Simulation summary

Task: estimate the hybrid DFT (HSE06) result for C₄HfMoSi₂ (#156).
Answer: calculated energy band gap 0.00 eV

Q: What does hybrid DFT (HSE06) give for ordered Cd₀.₈Zn₀.₂S (#119) ((001) plane strained biaxially by -2.4%, remaining dimensions unchanged)?
A: The calculated energy band gap is 2.36 eV.

Task: estimate the DFT (r2SCAN) result for Ag₅ClSe₂ (#12) ((001) plane strained biaxially by +2.4%, remaining dimensions unchanged).
Answer: calculated direct gap E_g,dir 1.687 eV

Q: What does DFT (r2SCAN) give for Ca2PtCuAl4 (Amm2)?
A: The bulk modulus is 63 GPa.